Calculated properties

r²SCAN+U predicts that Fe3O(TeO3)3Cl in P21/c has a mean atomic volume of 14.5 Å3/atom.